Calculations on 3-hexyne adsorbed on amorphous SiO$_2$ with 4.1 OH/nm² (1.45 nm² cell) with transition-state theory on ωB97M-V//r2SCAN+rVV10 (remark: not checked against measurements; one patch of a glass that a learned potential made; the slab has a lower form) yield an Arrhenius parameter E$_a$ of molecular desorption at 250 °C of 0.74 eV, a log10 of the first-order rate constant for molecular desorption in s⁻¹ at 150 °C of 7.6, a log10 of the first-order rate constant for molecular desorption in s⁻¹ at 250 °C of 9.3, a log10 of the first-order rate constant for molecular desorption in s⁻¹ at 350 °C of 10.4 and a log10 of the first-order rate constant for molecular desorption in s⁻¹ at 450 °C of 11.2. With transition-state theory on optB88-vdW//r2SCAN+rVV10, we obtain for HfCl4 adsorbed on a full inhibitor layer of benzenethiol (bound by PhSH → C6H5* + S* + ½ H2; 1.9 per nm²), less one molecule per cell, on bare Ru(0001) (1.57 nm² cell) (remark: not checked against measurements; with estimated vibrations) an Arrhenius parameter E$_a$ of molecular desorption at 250 °C of 2.31 eV, a log10 of the first-order rate constant for molecular desorption in s⁻¹ at 150 °C of -9.9, a log10 of the first-order rate constant for molecular desorption in s⁻¹ at 250 °C of -4.6 and a log10 of the first-order rate constant for molecular desorption in s⁻¹ at 350 °C of -1.1. Calculations on HfCl4 adsorbed on a full inhibitor layer of butanoic acid (bound by nPrCOOH + NH2* → C4H7O2* + NH3; 4.3 per nm²) on amorphous Si3N4 with 4.3 NH2 and 4.3 NH per nm² (1.16 nm² cell) with transition-state theory on optB88-vdW//r2SCAN+rVV10 (remark: not checked against measurements; one patch of a glass that a learned potential made; the slab has a lower form; with estimated vibrations) yield an Arrhenius parameter E$_a$ of molecular desorption at 250 °C of 1.16 eV, a log10 of the first-order rate constant for molecular desorption in s⁻¹ at 150 °C of 5.0, a log10 of the first-order rate constant for molecular desorption in s⁻¹ at 250 °C of 7.6 and a log10 of the first-order rate constant for molecular desorption in s⁻¹ at 350 °C of 9.4. With transition-state theory on r2SCAN+rVV10, we obtain for MoCl5 adsorbed on a full inhibitor layer of iodoethane (bound by EtI → C2H4* + I* + ½ H2; 2.7 per nm²) on clean W(110) (1.48 nm² cell) (remark: not checked against measurements; it binds more strongly between the inhibitors; the adsorbed precursor is ionized, so this holds only at about one per cell; with estimated vibrations) an Arrhenius parameter E$_a$ of molecular desorption at 400 °C of 1.62 eV, a log10 A (s⁻¹), molecular desorption, 400 °C of 16.8, a log10 of the first-order rate constant for molecular desorption in s⁻¹ at 250 °C of 1.2, a log10 of the first-order rate constant for molecular desorption in s⁻¹ at 400 °C of 4.7 and a log10 of the first-order rate constant for molecular desorption in s⁻¹ at 550 °C of 6.9. With transition-state theory on optB88-vdW//r2SCAN+rVV10, we obtain for tetrakis(dimethylamido)hafnium adsorbed on a full inhibitor layer of ethanol (bound by EtOH + OH* → C2H5O* + H2O; 5.4 per nm²) on amorphous Al$_2$O$_3$ with 7.2 OH/nm² (1.11 nm² cell) (remark: not checked against measurements; one patch of a glass that a learned potential made; the slab has a lower form; with estimated vibrations) an Arrhenius parameter E$_a$ of molecular desorption at 250 °C of 0.95 eV, a log10 of the first-order rate constant for molecular desorption in s⁻¹ at 150 °C of 7.8, a log10 of the first-order rate constant for molecular desorption in s⁻¹ at 250 °C of 9.9 and a log10 of the first-order rate constant for molecular desorption in s⁻¹ at 350 °C of 11.4. Calculations on MoO2Cl2 adsorbed on a full inhibitor layer of butylphosphonic acid (bound by BuPO3H2 + OH* → PC4H10O3* + H2O; 3.3 per nm²), less one molecule per cell, on amorphous HfO$_2$ with 6.7 OH/nm² (1.19 nm² cell) with transition-state theory on rev-vdW-DF2//r2SCAN+rVV10 (remark: not checked against measurements; one patch of a glass that a learned potential made; with estimated vibrations) yield an Arrhenius parameter E$_a$ of molecular desorption at 400 °C of 0.76 eV, a log10 of the first-order rate constant for molecular desorption in s⁻¹ at 250 °C of 10.8 and a log10 of the first-order rate constant for molecular desorption in s⁻¹ at 400 °C of 12.4. With transition-state theory on r2SCAN+rVV10, we obtain for MoCl5 adsorbed on a full inhibitor layer of pivalic acid (bound by tBuCOOH → C5H9O* + O* + ½ H2; 2.6 per nm²) on clean Mo(110) (1.54 nm² cell) (remark: not checked against measurements; it binds more strongly between the inhibitors; the adsorbed precursor is ionized, so this holds only at about one per cell; with estimated vibrations) an Arrhenius parameter E$_a$ of molecular desorption at 400 °C of 0.99 eV, a log10 A (s⁻¹), molecular desorption, 400 °C of 16.8, a log10 of the first-order rate constant for molecular desorption in s⁻¹ at 250 °C of 7.2, a log10 of the first-order rate constant for molecular desorption in s⁻¹ at 400 °C of 9.4 and a log10 of the first-order rate constant for molecular desorption in s⁻¹ at 550 °C of 10.7. Calculations on tricarbonyl(trimethylenemethane)ruthenium adsorbed on a full inhibitor layer of butyltrihydroxysilane (bound by Si(nBu)(OH)3 → SiC4H11O3* + ½ H2; 5.6 per nm²), less one molecule per cell, on clean TiN(100) surface (1.78 nm² cell) with transition-state theory on r2SCAN+rVV10 (remark: not checked against measurements; with estimated vibrations) yield an Arrhenius parameter E$_a$ of molecular desorption at 250 °C of 0.55 eV, a log10 A (s⁻¹), molecular desorption, 250 °C of 17.6, a log10 of the first-order rate constant for molecular desorption in s⁻¹ at 150 °C of 11.0, a log10 of the first-order rate constant for molecular desorption in s⁻¹ at 250 °C of 12.3 and a log10 of the first-order rate constant for molecular desorption in s⁻¹ at 350 °C of 13.1.